{"formula": "cubic CsPbBr3", "sg": "Pm-3m", "case": "at 1 GPa", "xc": "HSE06", "calculated minimum vertical band gap [eV]": 2.151}